DFT results

[r2SCAN] BaPbLa2Ni2Ru2O12 (R-3): volumetric mass density = 7.63 g/cc, decomposition energy ΔEd (compound minus competing phases) = 12 meV atom⁻¹, atomisation energy per atom = 5.52 eV per atom
[r2SCAN] FeScGaAlN4 (Cm): maximum local magnetic moment = 3.27 Bohr magnetons, Js = 0.00 T, magnitude of the spin polarisation of the Fermi-level density of states = 0.00 %
[r2SCAN] Tl2PoTe3 (R-3m, No. 166): magnetization M = 0.00 μB per atom
[r2SCAN] ScGe3N5 (Pnma, No. 62): volume = 12.5 Å3/atom
[r2SCAN] Sr5CoP4 (Cmcm): magnetization M = 0.00 μB per atom
[r2SCAN+rVV10] NH4CrCl3 (Cc, No. 9): formation energy from the elements = -0.96 eV per atom
[r2SCAN+rVV10] NaCdInBi2(0 0 1) surface (P2/m, No. 10): surface formation energy = 0.34 J/m^2
[r2SCAN] AlMo3N5 (P-31m, No. 162): volume = 10.2 Å3/atom
[r2SCAN+rVV10] In2SnO4 (I4/mmm, No. 139): formation energy from the elements = -1.65 eV per atom
[r2SCAN] VGaSi2 (C2): volumetric mass density = 5.13 g/cc, decomposition energy ΔEd (compound minus competing phases) = 34 meV atom⁻¹, atomisation energy per atom = 4.53 eV per atom, DOS at EF = 0.42 per eV per atom
[r2SCAN] Hf2WO7 (P-1, No. 2): volume = 12.3 Å3/atom
[r2SCAN] MgAl2SiO6 (P21/c): magnetization M = 0.00 μB per atom
[AMSET (on r2SCAN's bands)] Ga6AlAs7 (R3m): electron drift mobility in the PV cell = 6273.9 cm²/(V s), μp in the cell = 317.0 cm²/(V s)
[r2SCAN+rVV10] ScIrSbTe5 (C2/m, No. 12): volumetric mass density = 7.25 g/cc, decomposition energy ΔEd (compound minus competing phases) = 85 meV atom⁻¹, atomisation energy per atom = 3.94 eV per atom, DOS at EF = 0.39 per eV per atom
[r2SCAN] NiMnTi2N4 (P4/mmm, No. 123): maximum local magnetic moment = 3.23 Bohr magnetons, min(E_non-FM) − EFM = -50 meV per magnetic atom
[r2SCAN+rVV10] MgMo3Co4Ge4 (P-43m, No. 215): formation energy from the elements = -0.18 eV per atom
[r2SCAN] AlGe5 (Cmmm): volume = 22.0 Å3/atom
[r2SCAN+rVV10] Bi2CuInO6 (P-1): volume = 13.1 Å3/atom
[r2SCAN+U] SrTi3O4 (P-3m1): magnetization M = 0.00 μB per atom
[r2SCAN+rVV10] InAsSe3 (Pmn21, No. 31): formation energy from the elements = -0.32 eV per atom
[r2SCAN] Zn4Ge4SbAs7 (F-43m, No. 216): volumetric mass density = 5.27 g/cc, decomposition energy ΔEd (compound minus competing phases) = 131 meV atom⁻¹, atomisation energy per atom = 2.83 eV per atom, DOS at EF = 0.34 per eV per atom
[r2SCAN] Sr2TiVN4 (P4mm, No. 99): maximum local magnetic moment = 0.65 Bohr magnetons, Js = 0.00 T, min(E_non-FM) − EFM = -44 meV per magnetic atom
[r2SCAN+rVV10] Sr2AgGe (Amm2, No. 38): volumetric mass density = 4.90 g/cc, decomposition energy ΔEd (compound minus competing phases) = 94 meV atom⁻¹, atomisation energy per atom = 3.22 eV per atom, DOS at EF = 0.59 per eV per atom
[r2SCAN] Zr4TaW2Tc3C5 (P4/mmm, No. 123): incompressibility = 270 GPa